Calculations on the etch step Br2(g) → Br (on 1 Hf and 1 O) + Br (on 2 Hf) (Br2 breaking its Br-Br bond) on clean monoclinic HfO₂(-111) surface (1.31 nm² slab cell) with r²SCAN+rVV10 (remark: not checked against measurements; no saddle was found; the barrier from the intact adsorbed state is unknown) yield an activation barrier from the start of the path of 0.00 eV.
With HSE06-D3(BJ)//r²SCAN+rVV10, we obtain for the reaction [C2H3O2]* + MoCl5 → Cl* + [C2H3O2]MoCl4 at a full inhibitor layer of acetic acid (bound by AcOH + NH2* → C2H3O2* + NH3; 4.3 per nm²), less one molecule per cell, on a-Si₃N₄ surface bearing 4.3 NH₂ groups and 4.3 NH groups per nm² (in-plane cell area 1.16 nm²) (remark: not checked against measurements; its edge-sharing tetrahedra may be unusually reactive; its electronic state is in doubt; one patch of a glass that a learned potential made; the slab has a lower form) a final-state energy with products adsorbed, relative to reactants at infinite separation of -0.25 eV.
Calculations on SiMe2(NMe2)2 adsorbed on bare CoSi2(111), ending in a Si-Co-Si trilayer (0.91 intact molecules per nm²) with rev-vdW-DF2 yield a shortest N-Si bond length between adsorbate and surface of 2.21 angstrom.
Calculations on interstitial B (Bᵢ) in c-boron nitride (q = 0, S = 1/2, approximately C_2v symmetry) with DD-PBE0 on HSE06 geometries yield a total boron spin population of 0.41 electrons and a total nitrogen spin population of 0.59 electrons.